HSE06 on r2SCAN geometries run on Ge-doped β-Ga₂O₃ (C2/m, 8.33% of Ga sites substituted, 3.2×10²¹ cm⁻³), periodic array of neutral dopants, site beside 4 O, at the undoped r2SCAN lattice, site symmetry m, no spin-orbit coupling (remark: not checked against measurements; another form is close in energy, and other methods may prefer it) finished: dopant scattering potential for electrons (rms matrix element times cell volume, between states 0.87 Å⁻¹ apart and 1.74 eV from the band edge) = 130 eV Å³
LAK on r2SCAN geometries run on Hf-doped SnO₂ (P42/mnm, 4.17% of Sn sites substituted, 1.1×10²¹ cm⁻³), periodic array of neutral dopants, at the undoped r2SCAN lattice, no spin-orbit coupling (remark: not checked against measurements) finished: dopant scattering potential for electrons (rms matrix element times cell volume, between states 0.65 Å⁻¹ apart and 1.50 eV from the band edge) = 62 eV Å³
TASK on r2SCAN+rVV10 geometries run on 2H-MoS2 (P63/mmc) with Re on 12.5% of the Mo sites (2.3×10²¹ cm⁻³), bulk layered crystal, periodic array of neutral dopants, at the undoped r2SCAN+rVV10 lattice, no spin-orbit coupling (remark: not checked against measurements) finished: dopant scattering potential for electrons (rms matrix element times cell volume, between states 1.14 Å⁻¹ apart and 0.02 eV from the band edge) = 19 eV Å³
HSE06 on r2SCAN geometries run on Si3Ge (P-4m2) with Sn on 3.12% of the Ge sites (3.8×10²⁰ cm⁻³), ordered alloy, periodic array of neutral dopants, at the undoped r2SCAN lattice, no spin-orbit coupling (remark: not checked against measurements) finished: dopant scattering potential for electrons (rms matrix element times cell volume, between states 0.57 Å⁻¹ apart and 0.21 eV from the band edge) = 3 eV Å³
LAK on r2SCAN geometries run on InGaZnO4 (R3m) with Al on 25% of the In sites (3.1×10²¹ cm⁻³), crystal with Ga and Zn in separate layers, periodic array of neutral dopants, at the undoped r2SCAN lattice, no spin-orbit coupling (remark: not checked against measurements) finished: dopant scattering potential for electrons (rms matrix element times cell volume, between states 1.12 Å⁻¹ apart and 2.69 eV from the band edge) = 21 eV Å³
HSE06 on r2SCAN geometries run on 4H-SiC (P63mc) with a substitutional Sn concentration of 1.0×10²¹/cm³ (2.08% of Si lattice sites), periodic array of neutral dopants, site beside 4 C (hexagonal), at the undoped r2SCAN lattice, site symmetry 3m, no spin-orbit coupling (remark: not checked against measurements; another form is close in energy, and other methods may prefer it) finished: dopant scattering potential for electrons (rms matrix element times cell volume, between states 1.18 Å⁻¹ apart and 0.00 eV from the band edge) = 17 eV Å³
TASK on r2SCAN geometries run on 4H-SiC (P63mc) at a substitutional As doping level of 7.6×10²⁰/cm³ (1.56% of Si lattice sites), periodic array of neutral dopants, site beside 4 C (quasi-cubic), at the undoped r2SCAN lattice, site symmetry 3m, no spin-orbit coupling (remark: not checked against measurements; another form is close in energy, and other methods may prefer it) finished: dopant scattering potential for electrons (rms matrix element times cell volume, between states 1.18 Å⁻¹ apart and 0.00 eV from the band edge) = 28 eV Å³
HSE06 on r2SCAN geometries run on Si3Ge (P-4m2) with Sb on 2.08% of the Si sites (7.5×10²⁰ cm⁻³), ordered alloy, periodic array of neutral dopants, site beside 2 Si and 2 Ge, at the undoped r2SCAN lattice, site symmetry mm2, no spin-orbit coupling (remark: not checked against measurements; another form is close in energy, and other methods may prefer it) finished: dopant scattering potential for electrons (rms matrix element times cell volume, between states 0.57 Å⁻¹ apart and 0.21 eV from the band edge) = 5 eV Å³
HSE06 on r2SCAN geometries run on ZnO (space group P6_3mc) doped with 8.8×10²⁰ cm⁻³ of Al replacing 2.08% of the Zn atoms, periodic array of neutral dopants, at the undoped r2SCAN lattice, no spin-orbit coupling (remark: not checked against measurements) finished: dopant scattering potential for electrons (rms matrix element times cell volume, between states 0.60 Å⁻¹ apart and 1.05 eV from the band edge) = 19 eV Å³
HSE06 on r2SCAN geometries run on 4H-SiC (P63mc) with a substitutional Ge concentration of 1.3×10²¹/cm³ (2.78% of Si lattice sites), periodic array of neutral dopants, site beside 4 C (hexagonal), at the undoped r2SCAN lattice, site symmetry 3m, no spin-orbit coupling (remark: not checked against measurements; another form is close in energy, and other methods may prefer it) finished: dopant scattering potential for electrons (rms matrix element times cell volume, between states 0.79 Å⁻¹ apart and 0.40 eV from the band edge) = 6 eV Å³
LAK on r2SCAN geometries run on bulk GaAs (F-43m) in which Si substitutes for 6.25% of the Ga (N_Si = 1.4×10²¹ cm⁻³), periodic array of neutral dopants, at the undoped r2SCAN lattice, no spin-orbit coupling (remark: not checked against measurements) finished: dopant scattering potential for electrons (rms matrix element times cell volume, between states 1.11 Å⁻¹ apart and 0.41 eV from the band edge) = 32 eV Å³
r²SCAN run on beryllium-doped R3m InGaZnO₄ with a dopant concentration of 1.4×10²¹ cm⁻³ (11.1% of the zinc sites), crystal with Ga and Zn in separate layers, periodic array of neutral dopants, at the undoped r2SCAN lattice, no spin-orbit coupling (remark: not checked against measurements) finished: dopant scattering potential for electrons (rms matrix element times cell volume, between states 0.73 Å⁻¹ apart and 1.51 eV from the band edge) = 18 eV Å³
HSE06 on r2SCAN geometries run on 4H-SiC (P63mc) at a substitutional Ge doping level of 7.6×10²⁰/cm³ (1.56% of Si lattice sites), periodic array of neutral dopants, site beside 4 C (hexagonal), at the undoped r2SCAN lattice, site symmetry 3m, no spin-orbit coupling (remark: not checked against measurements; another form is close in energy, and other methods may prefer it) finished: dopant scattering potential for electrons (rms matrix element times cell volume, between states 1.18 Å⁻¹ apart and 0.00 eV from the band edge) = 5 eV Å³
LAK on r2SCAN geometries run on Ga-doped ZnO (P63mc, 2.78% of Zn sites substituted, 1.2×10²¹ cm⁻³), periodic array of neutral dopants, at the undoped r2SCAN lattice, no spin-orbit coupling (remark: not checked against measurements) finished: dopant scattering potential for electrons (rms matrix element times cell volume, between states 0.60 Å⁻¹ apart and 1.05 eV from the band edge) = 44 eV Å³
HSE06 on r2SCAN geometries run on zirconium-doped R3m InGaZnO₄ with a dopant concentration of 1.4×10²¹ cm⁻³ (11.1% of the zinc sites), crystal with Ga and Zn in separate layers, periodic array of neutral dopants, at the undoped r2SCAN lattice, no spin-orbit coupling (remark: not checked against measurements) finished: dopant scattering potential for electrons (rms matrix element times cell volume, between states 0.73 Å⁻¹ apart and 1.51 eV from the band edge) = 9 eV Å³
TASK on r2SCAN geometries run on In₂O₃ (Ia-3) doped with thallium to 9.5×10²⁰ cm⁻³ (3.12% of the indium sites), periodic array of neutral dopants, site beside 6 O, at the undoped r2SCAN lattice, site symmetry 2, no spin-orbit coupling (remark: not checked against measurements; another form is close in energy, and other methods may prefer it) finished: dopant scattering potential for electrons (rms matrix element times cell volume, between states 0.62 Å⁻¹ apart and 1.21 eV from the band edge) = 160 eV Å³
r²SCAN run on silicon-doped R3m InGaZnO₄ with a dopant concentration of 3.1×10²¹ cm⁻³ (25% of the zinc sites), crystal with Ga and Zn in separate layers, periodic array of neutral dopants, at the undoped r2SCAN lattice, no spin-orbit coupling (remark: not checked against measurements) finished: dopant scattering potential for electrons (rms matrix element times cell volume, between states 1.12 Å⁻¹ apart and 2.69 eV from the band edge) = 13 eV Å³
HSE06 on r2SCAN geometries run on ZnO (space group P6_3mc) doped with 8.8×10²⁰ cm⁻³ of Si replacing 2.08% of the Zn atoms, periodic array of neutral dopants, at the undoped r2SCAN lattice, no spin-orbit coupling (remark: not checked against measurements) finished: dopant scattering potential for electrons (rms matrix element times cell volume, between states 0.60 Å⁻¹ apart and 1.05 eV from the band edge) = 44 eV Å³
r²SCAN run on heavily doped β-Ga₂O₃ (C2/m) in which Al occupies 1.67% of the Ga positions (N_Al = 6.3×10²⁰ cm⁻³), periodic array of neutral dopants, site beside 6 O, at the undoped r2SCAN lattice, site symmetry m, no spin-orbit coupling (remark: not checked against measurements; another form is close in energy, and other methods may prefer it) finished: dopant scattering potential for electrons (rms matrix element times cell volume, between states 0.56 Å⁻¹ apart and 0.92 eV from the band edge) = 33 eV Å³
LAK on r2SCAN geometries run on Si-doped Ge (Fd-3m, 2.0×10²⁰ cm⁻³, 0.463 at.% substitutional Si), periodic array of neutral dopants, at the undoped r2SCAN lattice, no spin-orbit coupling, conduction band edge taken at L (remark: not checked against measurements) finished: dopant scattering potential for electrons (rms matrix element times cell volume, between states 1.11 Å⁻¹ apart and 0.03 eV from the band edge) = 18 eV Å³
LAK on r2SCAN geometries run on Ga-doped ZnO (P63mc, 6.25% of Zn sites substituted, 2.6×10²¹ cm⁻³), periodic array of neutral dopants, at the undoped r2SCAN lattice, no spin-orbit coupling (remark: not checked against measurements) finished: dopant scattering potential for electrons (rms matrix element times cell volume, between states 0.60 Å⁻¹ apart and 1.05 eV from the band edge) = 45 eV Å³
LAK on r2SCAN geometries run on yttrium-doped R3m InGaZnO₄ with a dopant concentration of 3.1×10²¹ cm⁻³ (25% of the gallium sites), crystal with Ga and Zn in separate layers, periodic array of neutral dopants, at the undoped r2SCAN lattice, no spin-orbit coupling (remark: not checked against measurements) finished: dopant scattering potential for electrons (rms matrix element times cell volume, between states 1.12 Å⁻¹ apart and 2.69 eV from the band edge) = 81 eV Å³
HSE06 on r2SCAN geometries run on GaN (space group P6_3mc) doped with 9.2×10²⁰ cm⁻³ of Ge replacing 2.08% of the Ga atoms, periodic array of neutral dopants, at the undoped r2SCAN lattice, no spin-orbit coupling (remark: not checked against measurements) finished: dopant scattering potential for electrons (rms matrix element times cell volume, between states 0.61 Å⁻¹ apart and 1.21 eV from the band edge) = 72 eV Å³
TASK on r2SCAN geometries run on bulk InP (F-43m) in which Bi substitutes for 6.25% of the P (N_Bi = 1.2×10²¹ cm⁻³), periodic array of neutral dopants, at the undoped r2SCAN+rVV10 lattice, no spin-orbit coupling (remark: not checked against measurements) finished: dopant scattering potential for electrons (rms matrix element times cell volume, between states 1.07 Å⁻¹ apart and 0.81 eV from the band edge) = 23 eV Å³
LAK on r2SCAN geometries run on InGaZnO4 (R3m) with Al on 6.25% of the Ga sites (7.7×10²⁰ cm⁻³), crystal with Ga and Zn in separate layers, periodic array of neutral dopants, at the undoped r2SCAN lattice, no spin-orbit coupling (remark: not checked against measurements) finished: dopant scattering potential for electrons (rms matrix element times cell volume, between states 0.60 Å⁻¹ apart and 1.09 eV from the band edge) = 35 eV Å³
TASK on r2SCAN geometries run on Sr-doped ZnO (P63mc, 2.78% of Zn sites substituted, 1.2×10²¹ cm⁻³), periodic array of neutral dopants, at the undoped r2SCAN lattice, no spin-orbit coupling (remark: not checked against measurements) finished: dopant scattering potential for electrons (rms matrix element times cell volume, between states 0.60 Å⁻¹ apart and 1.05 eV from the band edge) = 66 eV Å³
TASK on r2SCAN geometries run on R3m phase of InGaZnO₄ with hafnium impurities occupying 4% of the gallium lattice sites (4.9×10²⁰ per cm³), crystal with Ga and Zn in separate layers, periodic array of neutral dopants, at the undoped r2SCAN lattice, no spin-orbit coupling (remark: not checked against measurements) finished: dopant scattering potential for electrons (rms matrix element times cell volume, between states 0.50 Å⁻¹ apart and 0.80 eV from the band edge) = 6 eV Å³
LAK on r2SCAN geometries run on Tl-doped β-Ga₂O₃ (C2/m, 8.33% of Ga sites substituted, 3.2×10²¹ cm⁻³), periodic array of neutral dopants, site beside 6 O, at the undoped r2SCAN lattice, site symmetry m, no spin-orbit coupling (remark: not checked against measurements) finished: dopant scattering potential for electrons (rms matrix element times cell volume, between states 0.87 Å⁻¹ apart and 1.74 eV from the band edge) = 130 eV Å³
LAK on r2SCAN geometries run on Se-doped ZnO (P63mc, 2.78% of O sites substituted, 1.2×10²¹ cm⁻³), periodic array of neutral dopants, at the undoped r2SCAN lattice, no spin-orbit coupling (remark: not checked against measurements) finished: dopant scattering potential for electrons (rms matrix element times cell volume, between states 0.60 Å⁻¹ apart and 1.05 eV from the band edge) = 43 eV Å³
r²SCAN run on Sb-doped Si (Fd-3m, 3.9×10²⁰ cm⁻³, 0.781 at.% substitutional Sb), periodic array of neutral dopants, at the undoped r2SCAN lattice, no spin-orbit coupling (remark: not checked against measurements) finished: dopant scattering potential for electrons (rms matrix element times cell volume, between states 0.58 Å⁻¹ apart and 0.04 eV from the band edge) = 7 eV Å³
TASK on r2SCAN geometries run on selenium-doped R3m InGaZnO₄ with a dopant concentration of 1.4×10²¹ cm⁻³ (2.78% of the oxygen sites), crystal with Ga and Zn in separate layers, periodic array of neutral dopants, site beside 1 Ga and 3 Zn, at the undoped r2SCAN lattice, site symmetry m, no spin-orbit coupling (remark: not checked against measurements; another form is close in energy, and other methods may prefer it) finished: dopant scattering potential for electrons (rms matrix element times cell volume, between states 0.73 Å⁻¹ apart and 1.51 eV from the band edge) = 21 eV Å³
TASK on r2SCAN geometries run on 3C-SiC (F-43m) with Ge on 3.12% of the C sites (1.5×10²¹ cm⁻³), periodic array of neutral dopants, at the undoped r2SCAN lattice, no spin-orbit coupling (remark: not checked against measurements) finished: dopant scattering potential for electrons (rms matrix element times cell volume, between states 1.44 Å⁻¹ apart and 0.00 eV from the band edge) = 68 eV Å³